First-principles data

Task: estimate the r2SCAN result for cubic Ca2PtPd [Fm-3m].
Answer: calculated VBM–CBM gap 0.0 eV